Calculated properties

Formula  Symmetry  Case  Method  Remark  Result
perovskite LaLuO3  -  (001) film at +3% biaxial strain, space group P21/m, pseudocubic axes a ≤ b  PBEsol  not checked against measurements  lattice parameter a 4.262 angstrom; length of lattice vector b 4.262 angstrom; cell length c 4.047 angstrom; volume per formula unit 73.47 Å^3; mean metal–anion–metal bridging angle between octahedra 141.9 deg; greatest deviation of any interaxial angle from 90° 1.9 deg
OH-terminated amorphous SiO2 (4.1 OH nm⁻²)  -  reaction [C2H2N3]* + HfCl4 → Cl* + [C2H2N3]HfCl3 at a full inhibitor layer of 1,2,4-triazole (bound by triazole + OH* → C2H2N3* + H2O; 3.4 per nm²), less one molecule per cell,, 1.45 nm² cell, gas at 10 Pa  transition-state theory on HSE06-D3(BJ)//r²SCAN+rVV10  not checked against measurements; one patch of a glass that a learned potential made; the slab has a lower form; with estimated vibrations  lg(r_net / s⁻¹) per site, competing pathways excluded, T = 150 °C -6.2; lg(r_net / s⁻¹) per site, competing pathways excluded, T = 250 °C -2.6; lg(r_net / s⁻¹) per site, competing pathways excluded, T = 350 °C -1.0
the aqueous cleavage of the Si-N bond of Si(NH2)2(OH)-NHSiH3 (a cluster model of silicon nitride) by F⁻  -  3 further explicit waters, etchant at 1 mol/L, associative path  DLPNO-CCSD(T)/CBS//B3LYP-D4 plus ωB97M-V/SMD solvation  this method missed its lab check  ΔG of the product complex vs. separated reactants (25 °C) 15.5 kJ mol⁻¹
gas-phase dissociative electron attachment e⁻ + GeH3(OiPr) → GeH2(OiPr) + H⁻  -  -  B2GP-PLYP-D3(BJ)//ωB97X-D3(BJ)  not checked against measurements  0 K thermochemical limit for the reaction 2.92 eV
the reaction NHNH* → NHN* + H* on N-terminated ε-TaN(10-11)  -  -  r²SCAN+rVV10//rev-vdW-DF2  not checked against measurements  energy of reaction with all species adsorbed separately -0.44 eV
Cl-covered Re(0001) (5.7 Cl atoms per nm² on the terrace)  -  etch step *ReCl2 + *Cl → ReCl3(g) (the Re is an adatom, and takes Cl from the terrace), 1.05 nm² cell  r²SCAN+rVV10  the open-shell product is less sure  ZPE correction to the reaction energy toward the non-interacting products -0.04 eV
diamond cubic Si  Fd-3m  antimony substitutional (Sb_Si), charge +1, no free-carrier scattering  r²SCAN + T-matrix and Boltzmann transport  this method missed its lab check on dopants that give free carriers  lattice thermal conductivity (LTC) with 1 × 10^17 defects/cm^3 at T = 300 K 164 W/(m K); lattice thermal conductivity κ_L (300 K, 1e18 defects/cm³) 158 W/(m K); k_L (300 K, defect conc. 1e19 cm⁻³) 133 W/(m K); lattice thermal conductivity (LTC) with 1 × 10^20 defects/cm^3 at T = 300 K 75.0 W/(m K); lattice thermal conductivity at 300 K for a defect concentration of 1 × 10²¹ cm⁻³ 25.1 W/(m K)
the aqueous cleavage of the Hf-O bond of HfF3-OSi(OH)3 (a cluster model of a silicate of Hf) by water  -  3 further explicit waters, in pure water, hydrolysis  ωB97M-V/C-PCM//B3LYP-D4  this method missed its lab check; no saddle was found, so a constrained structure stands in for it; includes the metal's uptake of water; the metal may hold too few waters; forms with a further bridge, which can be much lower, were left out  G(TS) − ΣG(isolated reactants) for Hf–O bond cleavage at 25 °C -31.8 kJ mol⁻¹
diamond-cubic Ge  Fd-3m  Ti on Ge's site, neutral  HSE06  from a small supercell, whose images affect the defect strongly  isotropic on-site force constant of Ti 10.9 eV/Å²
the reaction MoOCl4* + B* → MoOCl3* + BCl* on Mo(110) precovered with 23.2 B per nm²  -  1.12 nm² cell  harmonic transition-state theory on optB88-vdW//rev-vdW-DF2  the same calculation in rev-vdW-DF2 missed its lab check on clean surfaces' barriers; an adsorbed state may be short-lived; the barrier may be too high, as the path starts above the reactants' lowest state; DFT didn't follow the whole path  log10 k_fwd (s⁻¹ per site, unit coverages) at 200 °C 0.4; log10 k_fwd (s⁻¹ per site, unit coverages) at 300 °C 2.3; log10 k_fwd (s⁻¹ per site, unit coverages) at 400 °C 3.7
ion-pair production in the gas phase (e + GeClI2 → GeI2⁺ + Cl⁻ + e)  -  -  PBE0-D3(BJ)//ωB97X-D3(BJ)  not checked against measurements  0 K thermochemical limit for the reaction 7.64 eV
a free-standing (101) film of 8 cation layers cut from polar orthorhombic (Pca21) ZrO2  -  polar axis c, with 3 × (O replaced by 2 F) on each face per 37 Å² cell  LDA on r²SCAN+rVV10 geometries  not checked against measurements; it may have no barrier to the lower form; only metastable  difference in vacuum energy level, positively poled face minus negatively poled face -0.97 eV
gaseous FSO3H  -  name: fluorosulfonic acid  ωB97X-D3(BJ)  -  distance between the sulfur and fluorine atoms 1.558 angstrom; minimum S-O bond length 1.415 angstrom; largest bond distance r(S–O) 1.568 angstrom; bond distance d(O–H) 0.969 angstrom
amorphous Si3N4 with 4.3 NH2 and 4.3 NH per nm²  -  tetrakis(dimethylamido)hafnium adsorbed on a full inhibitor layer of benzotriazole (bound by benzotriazole + NH2* → C6H4N3* + NH3; 3.4 per nm²), 1.16 nm² cell  r²SCAN+rVV10  not checked against measurements; one patch of a glass that a learned potential made; the slab has a lower form  E_ads of the molecule (negative = bound) -0.73 eV
aqueous cleavage of the Hf-N bond of Hf(NH2)3-NHHf(NH2)3 (a cluster model of a nitrogen-rich nitride of Hf) by water  -  3 further explicit waters, in pure water, hydrolysis  ωB97M-V/SMD//B3LYP-D4  this method missed its lab check; includes the metal's uptake of water; the metal may hold too few waters; forms with a further bridge, which can be much lower, were left out  electronic complexation energy (reactant complex minus separated reactants) -502.9 kJ mol⁻¹; relative electronic energy of the Hf–N cleavage transition state (separated reactants as zero) -448.5 kJ mol⁻¹; ΔE_elec of the product complex vs. separated reactants -458.7 kJ mol⁻¹
decomposition of surface-bound CH3NH to surface-bound CH3 and NH on silicon-terminated Mo3Si(110)  -  -  RPBE//rev-vdW-DF2  not checked against measurements  energy of reaction with all species adsorbed separately -0.16 eV
fluorosilicate glass (SiOF) with 7% F (modelled as Si36F8O68)  -  one He atom  rev-vdW-DF2 on r²SCAN+rVV10 geometries  not checked against measurements; the glass is a bond-switching model  median permeation barrier over 5 cells (highest point on the lowest-barrier path through the glass, relative to the free gas) 0.16 eV; activation energy for diffusion, from the most stable site to the top of the easiest path through the glass (median of 5 cells) 0.22 eV
gaseous GeF3Br  -  name: bromotrifluorogermane  CCSD(T)//ωB97X-D3(BJ)  not checked against measurements  IP_ad 11.77 eV; VEA 0.37 eV; EA_adiab 1.69 eV; VDE of the anion 3.59 eV
amorphous InGaZnO4  -  O atom (bonded to 2 In, 1 Ga and 1 Zn; 3.07 Å from the defect) at interstitial H (charge +1; as a hydroxyl; nearest metals In at 2.5 Å, Ga at 2.6 Å, Ga at 2.7 Å, Zn at 2.7 Å and In at 3.0 Å)  r2SCAN  not checked against measurements; a learned potential made the glass; without the cell's charged background, about 0.2 eV higher per unit of positive charge; with the core hole its sign may differ  initial-state ΔBE(O 1s) vs. the O mean in the defect-free film 0.39 eV; change in the atom's initial-state O 1s binding energy on introducing the defect 0.08 eV
ligand exchange reaction [Ga(H2O)6]³⁺ + C2H3N4⁻ → [Ga(C2H4N4)(OH)(H2O)4]²⁺ + H2O in water  -  ligand, in any protonation state: 3-amino-1,2,4-triazole  ωB97M-V/SMD//B3LYP-D4 with 12 explicit outer waters  this method missed its lab check; the method's mean absolute error on like measurements is 1.8 log units  common logarithm of the equilibrium binding constant at 25 °C 12.0; standard Gibbs free energy of reaction at 25 °C -68.6 kJ mol⁻¹
zinc blende Ge0.5Si0.5  -  antimony-for-germanium substitution (Sb_Ge), ordered model, charge +1, no free-carrier scattering  r²SCAN + T-matrix and Boltzmann transport  this method missed its lab check on dopants that give free carriers; the real, disordered material conducts heat much less well  lattice thermal conductivity (LTC) with 1 × 10^17 defects/cm^3 at T = 300 K 128 W/(m K); lattice thermal conductivity κ_L (300 K, 1e18 defects/cm³) 126 W/(m K); k_L (300 K, defect conc. 1e19 cm⁻³) 116 W/(m K); lattice thermal conductivity (LTC) with 1 × 10^20 defects/cm^3 at T = 300 K 75.0 W/(m K); lattice thermal conductivity at 300 K for a defect concentration of 1 × 10²¹ cm⁻³ 30.9 W/(m K)
Li2Pt  P6/mmm  -  r²SCAN + spin-orbit coupling  not checked against measurements; the lattice has imaginary phonons at 295 K in one or more functionals  total Fermi surface area, summed over both spins 22.0 Å⁻²; average Fermi velocity 8.89 ×10⁵ m/s; N(E_F) 0.227 states/(eV atom)
wurtzite AlN  P6_3mc  nitrogen–silicon complex (N_i–Si_Al), in its lowest form at each charge  DD-r²SCAN  not checked against measurements  P_min (q = +1, E_F at VBM), lowest principal value of the elastic dipole tensor P_ij (P > 0 for expansion) 1.5 eV; intermediate principal component of the defect elastic dipole in charge state +1, Fermi energy at the valence-band maximum, positive for a defect that expands the host 7.6 eV; maximum eigenvalue of the elastic dipole tensor P_ij for q = +1 and E_F = E_VBM (positive = expansive) 20.4 eV
the gas-phase dissociative ionization e⁻ + Ga(CF3) → Ga + CF3⁺ + 2 e⁻  -  -  ωB97M-V//ωB97X-D3(BJ)  not checked against measurements  0 K thermochemical limit for the reaction 11.75 eV
single Ir adatom on Ir(110)-(1×2), with missing rows  -  -  transition-state theory on RPBE with r²SCAN+rVV10's prefactor  the same calculation in r2SCAN+rVV10 missed its lab check on barriers  rate constant k_hop(25 °C) per path, easiest direction 3.3e-08 s⁻¹; rate constant k_hop(100 °C) per path, easiest direction 0.00029 s⁻¹; rate constant k_hop(250 °C) per path, easiest direction 8.9 s⁻¹; rate constant k_hop(400 °C) per path, easiest direction 2700 s⁻¹
[MoO3(C2H2O3)]2- (solvent: water)  -  distorted trigonal bipyramidal, singlet, ligand bound by 1 alcohol O and 1 carboxyl O; ligand, in any protonation state: glycolate  ωB97M-V/SMD//B3LYP-D4 with no outer waters  -  IAO partial charge of Mo 1.82 e; intrinsic atomic orbital charge on the glycolate ligand -1.34 e; mean IAO partial charge per oxo oxygen -0.83 e
amorphous In-Ga-Zn oxide (In:Ga:Zn = 1:3:2)  -  O atom (bonded to 2 Ga and 1 Zn; 3.25 Å from the defect) at interstitial H (charge -1; as a hydroxyl; nearest metals Ga at 2.4 Å, Ga at 2.5 Å, Zn at 2.6 Å, Zn at 2.7 Å and In at 2.8 Å)  HSE06 on r²SCAN geometries  such values missed their lab check; a learned potential made the glass; metals trap two of the electrons, and in HSE06 such forms are almost never as stable as charge +1  C_Q(¹⁷O) 5.67 MHz
amorphous indium gallium zinc oxide with an atomic ratio of In:Ga:Zn = 3:2:1  -  In atom (neighbours O at 2.04, 2.07, 2.14 and 2.14 Å; H at 2.43 Å; nearest metal Ga at 3.25 Å; 2.43 Å from the defect) at interstitial H (charge 0; as H on metal; nearest metals Ga at 1.9 Å, In at 2.4 Å, In at 2.5 Å, In at 2.6 Å and Ga at 2.9 Å)  r2SCAN  a learned potential made the glass; this method's Ga and In couplings were 30 to 70% too small in two measured radicals; the isotropic part lacks core polarization; this form is never the stable one in HSE06  ¹¹⁵In isotropic hyperfine coupling constant -131 MHz; weakest principal hyperfine coupling to the indium-115 nucleus -130 MHz; A_mid(¹¹⁵In) (hyperfine principal value of intermediate magnitude) -131 MHz; largest-magnitude principal value of the ¹¹⁵In hyperfine tensor -132 MHz
oxygen interstitial in a TiN(001)/amorphous Al2O3/TiN(001) sandwich with 5.2 additional oxygen atoms per nm²  -  1.7 Å from the electrode's outer plane at interface 1, 8.6×10¹³ per cm²  PBEsol  one site in one model; the defect moves or rebonds away from this site; includes another atom's leaving its site; includes a wider rearrangement of the stack; only its sign was checked against measurements  ΔΦ_e, positive for increasing effective work function -0.45 eV
amorphous indium gallium zinc oxide with an atomic ratio of In:Ga:Zn = 10:1:1  -  In atom (bonded to 5 O; 2.81 Å from the defect) at interstitial H (charge -1; as a hydroxyl; nearest metals In at 2.5 Å, In at 2.6 Å, In at 2.8 Å, In at 2.8 Å and Zn at 3.4 Å)  LAK on r²SCAN geometries  such values missed their lab check, which had only other elements; a learned potential made the glass; it may ionize in a larger cell; metals trap two of the electrons, and in HSE06 such forms are almost never as stable as charge +1  QCC C_Q for In-115 -341 MHz
CHCCHC(ads) → CHCCC(ads) + H(ads) on Al-terminated θ-phase CuAl2(001)  -  -  r²SCAN+rVV10//rev-vdW-DF2  the same calculation in rev-vdW-DF2 missed its lab check; the surface itself rearranges  activation energy from the adsorbed reactant 1.14 eV
bare α-Al2O3(0001)  -  ordered monolayer of the carboxylic acid C13H26O2 (R-COOH → RCOO* + H*, R = dodecyl, H* on a surface anion), 5.11 molecules per nm², 1 per cell  BEEF-vdW on rev-vdW-DF2 geometries  this kind of calculation missed its lab check; such changes were mostly too negative  ΔWF upon coating (vacuum-level offset, band bending not included) -0.37 eV